HSE06 run on V atom in place of W in an isolated WS2 monolayer (2H polytype) with both in-plane lattice constants expanded by 2% (remark: the carrier is lower when delocalised; such values missed their lab check) finished: donor level (0/+) above E_v = -0.37 eV, donor level (0/+) below E_c = 2.25 eV, (+1/0) charge transition level relative to the vacuum level = -6.40 eV
a collision-limit estimate on CCSD(T)//PBE0-D3(BJ) run on gas-phase reaction Sb(SiMe3)3 → Sb(SiMe3)2 + SiMe3 (remark: not checked against measurements) finished: common logarithm of an upper bound on the high-pressure-limit rate constant in s⁻¹ at 200 °C = -9.5, common logarithm of an upper bound on the high-pressure-limit rate constant in s⁻¹ at 300 °C = -4.2, common logarithm of an upper bound on the high-pressure-limit rate constant in s⁻¹ at 400 °C = -0.6
PBEsol run on tetragonal Ba1 Ge1 Mg1 [P4/nmm, #129], relaxed using the r2SCAN functional finished: resistivity–mean free path product for transport along a, constant-λ approximation = 96.8 ×10⁻¹⁶ Ω m², resistivity–mean free path product for transport along c, constant-λ approximation = 220 ×10⁻¹⁶ Ω m², ρ_0λ from the directionally averaged conductivity in the constant-mean-free-path approximation = 119 ×10⁻¹⁶ Ω m²
r2SCAN run on amorphous InGaZnO4 of low density (4.75 g/cm³), Zn atom (bonded to 3 O at 1.80 to 2.14 Å), defect-free, quenched sample 7 (remark: such values missed their lab check; a learned potential made the glass) finished: electric quadrupole interaction constant C_Q(⁶⁷Zn) = -51.5 MHz, asymmetry η_Q of the quadrupole coupling tensor = 0.66
optB88-vdW//r²SCAN+rVV10 run on amorphous Al2O3 with 7.2 OH per nm², reaction SiMe2(nBu)(NMe2) → SiMe2(nBu)* + NMe2* (SiMe2(nBu)(NMe2) = butyl(dimethylamino)dimethylsilane), 2.22 nm² cell (remark: not checked against measurements; one patch of a glass that a learned potential made; the slab has a lower form) finished: energy of the adsorbed products relative to the separated reactants = -0.22 eV
rev-vdW-DF2//r²SCAN+rVV10 run on fluorinated monoclinic ZrO2(-111) surface at a F coverage of 18.0 nm⁻², ligand transfer F* + TiCl4 → Cl* + TiFCl3, which hands Cl to a top Zr atom (originally bonded to 5 F and 3 O), 1.33 nm² surface cell (remark: r2SCAN+rVV10 missed its lab check on barriers; a higher saddle may lie on the way; a lower path may exist; other bonds change too; the product has a lower form; the starting site has a lower form; the surface is metastable, as it has a lower form) finished: overall activation barrier including product desorption (maximum energy increase from any state to a subsequent one) = 1.48 eV
ωB97M-V//ωB97X-D3(BJ) run on dissociation of TiOI⁻ into TiI⁻ and O in the gas phase (remark: not checked against measurements) finished: reaction energy for dissociation at 0 K = 7.17 eV
ωB97M-V//ωB97X-D3(BJ) run on gaseous RhOCl2, name: dichlorooxorhodium finished: ground-state 2S + 1 value = 2